formula  symmetry  functional  remark  result
Y3Ga5ZrO14  P321  HSE06  -  computed direct gap Eg^dir 5.53 eV; computed band gap in the presence of spin-orbit coupling 5.53 eV
Cs₃Pu₂Br₉  #164  HSE06  -  computed direct gap Eg^dir 3.36 eV
AgCrP₂O₇  #14  HSE06  -  computed direct gap Eg^dir 4.83 eV
Mg₂ScPaN₄  #10  HSE06  -  computed direct gap Eg^dir 3.18 eV; computed band gap in the presence of spin-orbit coupling 2.32 eV; computed min. direct gap (incl. SOC) 3.17 eV
AgCuCrF₆  #15  HSE06  -  computed direct gap Eg^dir 3.28 eV
Fr₂AmTe₃O₁₂  #166  HSE06  -  computed direct gap Eg^dir 3.23 eV
RbK₂DyV₂O₈  #164  HSE06  4f levels left out  computed direct gap Eg^dir 5.11 eV
C₂H₈NO₂P  #14  HSE06  -  computed direct gap Eg^dir 7.13 eV; computed band gap in the presence of spin-orbit coupling 6.74 eV
Ra₂CdOsO₆  #225  HSE06  -  computed direct gap Eg^dir 1.08 eV
Tl₂Sn₃I₈  #12  r2SCAN+rVV10  -  computed direct gap Eg^dir 2.31 eV; computed band gap in the presence of spin-orbit coupling 2.03 eV
LiMnBr₃  #11  HSE06  -  computed direct gap Eg^dir 4.88 eV
Ca₂CoTiO₆  #14  HSE06  -  computed direct gap Eg^dir 2.44 eV